Task: estimate the r2SCAN meta-GGA result for CeIrGe (Pnma).
Answer: mass per unit volume 11.38 g/cc, formation energy ΔE_cp relative to the most competing phases -26 meV/atom, cohesive energy 5.93 eV atom⁻¹ and N(E_F) 1.29 per eV per atom

Task: estimate the r2SCAN meta-GGA result for Be2(BO3)F (R-3c).
Answer: mass per unit volume 2.24 g/cc, formation energy ΔE_cp relative to the most competing phases -54 meV/atom and cohesive energy 6.32 eV atom⁻¹

Q: What does r2SCAN+U give for NiSn(BO3)2 (R-3)?
A: The mass per unit volume is 5.17 g/cc and the formation energy ΔE_cp relative to the most competing phases is -30 meV/atom.

Task: estimate the r2SCAN meta-GGA result for CH3NH3SnI3 (R3m).
Answer: mass per unit volume 3.46 g/cc, formation energy ΔE_cp relative to the most competing phases 39 meV/atom and cohesive energy 3.18 eV atom⁻¹